Computed values

According to r2SCAN+rVV10, the reaction BuSH → SBu* + H* (by S-H scission, opening one of the surface's Si-Si bonds; BuSH = butanethiol) on H-terminated Si(100)-(2×1), one H per surface dimer atom (surface cell area 1.18 nm²) has a dTS(H–Si) of the bond formed in the reaction of 2.61 Å, a dTS(S–Si) of the bond formed in the reaction of 2.27 Å, a dTS(S–H) of the bond cleaved in the reaction of 1.36 Å, a Si-Si distance at the transition state, for a bond that the reaction breaks of 3.52 Å, a lower bound for the imaginary normal-mode frequency of the first-order saddle point of 250 cm-1 and a zero-point correction to the activation energy measured from the separated reactants of -0.02 eV.